How well do first-principles methods describe Ti2C (Fd-3m)?

### Lattice constant a
| source | value | notes |
|---|---|---|
| expt. | 8.6 Å | ordered carbon vacancies, 33 at.% C |
| DFT (PBE) | 8.636 Å | calculated |
| r2SCAN meta-GGA | 8.628 Å | calculated |
| DFT (PBEsol) | 8.55 Å | calculated |